According to r2SCAN meta-GGA, a (110) slab of LuZn2 (Imma) (5.5 Å thick film) has a density of states within about 0.2 eV of the Fermi level of 0.713 states/eV per atom.